DFT results

1. low quartz (SiO$_2$), (0001) surface, 12.7 Å thick film: GGA-PBEsol ionization energy 8.37 eV; vs measured: SiO2 (amorphous): ionisation energy 9.4 eV
2. C3 Si1 (R3m, No. 160), neutral vacant C site (Va$_{C}$) (next to 3 C and 1 Si), -0.75% biaxial strain in the (0001) plane (cubic {111}), 28-atom supercell: GGA-PBEsol (remark: doubtful: the moment doesn't fit the electron count, so bands are partly filled on this k-mesh) net spin moment of the cell 0.679 μB, largest spin moment on one atom 0.044 μB
3. 1T-SnS$_2$, Cl substitutional on S (Cl$_{S}$), +1.6% (0001) epitaxial strain, dopant fraction 1/18: PBE+D3(BJ) substitution energy -0.28 eV
4. FePd (P63/mmc), (10-10) surface, 4.6 Å film: GGA-PBEsol surface energy 1.78 J/m²